Simulation summary

- GaCr(BO3)2 (space group R-3, rhombohedral): r2SCAN largest local moment 2.46 Bohr magnetons, saturation magnetization 0.41 T, energy advantage of parallel spin alignment over the best alternative arrangement 1 meV per magnetic atom
- NaMoO2 (space group R-3m, rhombohedral): r2SCAN largest local moment 0.75 Bohr magnetons, saturation magnetization 0.00 T, abs(P(EF)) 0.00 %, energy advantage of parallel spin alignment over the best alternative arrangement -29 meV per magnetic atom
- NiAu2O2 (space group R-3m, rhombohedral): r2SCAN largest local moment 0.79 Bohr magnetons, saturation magnetization 0.13 T, abs(P(EF)) 85 %, energy advantage of parallel spin alignment over the best alternative arrangement 6 meV per magnetic atom
- CsTi9AlSn2Bi4 (space group P-6m2, hexagonal): r2SCAN+rVV10 (remark: the magnetic order is undecided) largest local moment 0.54 Bohr magnetons, saturation magnetization 0.01 T, abs(P(EF)) 10 %
- Ca3GdPd11AuO16 (space group Cm): r2SCAN (remark: the magnetic order is undecided) largest local moment 6.90 Bohr magnetons, saturation magnetization 0.21 T, energy advantage of parallel spin alignment over the best alternative arrangement -4 meV per magnetic atom
- LaNi2Ru3 (space group P6/mmm, hexagonal): r2SCAN (remark: the magnetic order is undecided) largest local moment 0.33 Bohr magnetons, saturation magnetization 0.13 T, abs(P(EF)) 6 %, energy advantage of parallel spin alignment over the best alternative arrangement 3 meV per magnetic atom
- MgFe2O3 (space group P-1, triclinic): r2SCAN+U largest local moment 3.41 Bohr magnetons, saturation magnetization 0.00 T, energy advantage of parallel spin alignment over the best alternative arrangement -48 meV per magnetic atom
- Th3Co3Sb4 (space group I-43d): r2SCAN largest local moment 1.08 Bohr magnetons, saturation magnetization 0.16 T, abs(P(EF)) 100 %
- Nb3Fe3Si2 (space group R-3m, rhombohedral): r2SCAN largest local moment 2.27 Bohr magnetons, saturation magnetization 0.00 T, abs(P(EF)) 0.00 %, energy advantage of parallel spin alignment over the best alternative arrangement -43 meV per magnetic atom
- Cu2Mn3(AsO4)3 (space group C2/c, monoclinic): r2SCAN+U (remark: the magnetic order is undecided) largest local moment 4.27 Bohr magnetons, saturation magnetization 0.64 T, energy advantage of parallel spin alignment over the best alternative arrangement -48 meV per magnetic atom
- Co8Mn7CrS16 (space group P-4, tetragonal): r2SCAN largest local moment 4.07 Bohr magnetons, saturation magnetization 0.28 T, energy advantage of parallel spin alignment over the best alternative arrangement -250 meV per magnetic atom
- Na4Fe3Ge3O12Cl (space group P-43n, cubic): r2SCAN+U+rVV10 largest local moment 3.81 Bohr magnetons, saturation magnetization 0.00 T, energy advantage of parallel spin alignment over the best alternative arrangement -6 meV per magnetic atom
- In17Mo2TcSbO36 (space group P1, triclinic): r2SCAN (remark: the magnetic order is undecided) largest local moment 1.69 Bohr magnetons, saturation magnetization 0.05 T, energy advantage of parallel spin alignment over the best alternative arrangement 0.0 meV per magnetic atom
- BaIr2O6 (space group P63/mcm): r2SCAN largest local moment 0.40 Bohr magnetons, saturation magnetization 0.00 T, energy advantage of parallel spin alignment over the best alternative arrangement -12 meV per magnetic atom
- Co2CuTe (space group P-3m1, trigonal): r2SCAN (remark: the magnetic order is undecided) largest local moment 2.08 Bohr magnetons, saturation magnetization 0.64 T, abs(P(EF)) 19 %
- Ca8Ge11OsO32 (space group C2/m, monoclinic): r2SCAN (remark: the magnetic order is undecided) largest local moment 0.99 Bohr magnetons, saturation magnetization 0.00 T, energy advantage of parallel spin alignment over the best alternative arrangement 0.0 meV per magnetic atom